We ran LDA on ZnHgSeTe (#160) and found that its volume per atom is 27.2 Å^3/atom.